Formula	Symmetry	System	Functional	Remark	Result
cubic Ir7Zn	#225	-	HISS	doubtful	DOS within ~0.4 eV of EF 0.456 states/eV per atom
tetragonal CaCu6Si2	#123	neutral Ca-on-Si antisite defect (Ca_Si), simulation box of 36 atoms	HSE06	-	DOS within ~0.4 eV of EF 0.264 states/eV per atom
IrCoGe2	Fm-3m	(110) surface, 4.2 Å film	HSE06	-	DOS within ~0.2 eV of EF 0.408 states/eV per atom; degree of spin polarisation around EF -8.26 %; highest spin moment of any atom 1.914 μ_B
monoclinic CuIn3	#11	-	PET-OMAD-S (machine-learned potential)	doubtful	E_form 0.02 eV/atom